Zr5ZnSn3 (P63/mcm, #193) by a learned potential, Reuss's bound at 300 K, on a structure that the potential relaxed and DFT didn't → MLFF Reuss bound on the bulk modulus at room temperature 115.1 GPa
Ti3W2Ga3H (P63/mcm, #193) by a learned potential, Reuss's bound at 300 K, on a structure that the potential relaxed and DFT didn't → MLFF Reuss bound on the bulk modulus at room temperature 163.7 GPa
CaHgSi (P-62m, #189) by PET-OMAD, Reuss's bound at 300 K (on a structure that the potential relaxed and DFT didn't) → MLFF Reuss bound on the bulk modulus at room temperature 49 GPa
Y3Si (Pnma, #62) by a learned potential, Reuss's bound at 300 K, on a structure that the potential relaxed and DFT didn't → MLFF Reuss bound on the bulk modulus at room temperature 54.3 GPa
TaOsSb (F-43m, #216) by a learned potential, Reuss's bound at 300 K, on a structure that the potential relaxed and DFT didn't → MLFF Reuss bound on the bulk modulus at room temperature 203 GPa
SrCaTl6 (P4/mmm, #123) by a learned potential, Reuss's bound at 300 K, on a structure that the potential relaxed and DFT didn't → MLFF Reuss bound on the bulk modulus at room temperature 38.3 GPa
Zr3IrTe3 (P63/m, #176) by a learned potential, Reuss's bound at 300 K, on a structure that the potential relaxed and DFT didn't → MLFF Reuss bound on the bulk modulus at room temperature 45 GPa
Mg2Pd5ZnB2 (P4/mbm, #127) by a learned potential, Reuss's bound at 300 K, on a structure that the potential relaxed and DFT didn't → MLFF Reuss bound on the bulk modulus at room temperature 142.9 GPa
Nb4SnB2S (P-6m2, #187) by PET-OMAD, Reuss's bound at 300 K (on a structure that the potential relaxed and DFT didn't) → MLFF Reuss bound on the bulk modulus at room temperature 151 GPa
LaRuPO (P4/nmm, #129) by PET-MAD, Reuss's bound at 300 K (on a structure that the potential relaxed and DFT didn't) → MLFF Reuss bound on the bulk modulus at room temperature 94 GPa
Ni3Si7P10 (Pmm2) by a learned potential, Reuss's bound at 300 K, on a structure that the potential relaxed and DFT didn't → MLFF Reuss bound on the bulk modulus at room temperature 113.1 GPa
Au4Tl3 (R-3m, #166) by PET-OMAD, Reuss's bound at 300 K (on a structure that the potential relaxed and DFT didn't) → MLFF Reuss bound on the bulk modulus at room temperature 67 GPa
TbOs2SiC (Cmcm, #63) by PET-OMat, Reuss's bound at 300 K, on a structure that the potential relaxed and DFT didn't → MLFF Reuss bound on the bulk modulus at room temperature 201.2 GPa
LuCo6Ni6B6 (R-3m, #166) by a learned potential, Reuss's bound at 300 K, on a structure that the potential relaxed and DFT didn't → MLFF Reuss bound on the bulk modulus at room temperature 207.2 GPa
G-phase Mg6Ni16Si7 by a learned potential, Reuss's bound at 300 K, on a structure that the potential relaxed and DFT didn't → MLFF Reuss bound on the bulk modulus at room temperature 146.6 GPa
K3YB2O6 (Pbcn) by a learned potential, Reuss's bound at 300 K, on a structure that the potential relaxed and DFT didn't → MLFF Reuss bound on the bulk modulus at room temperature 64.1 GPa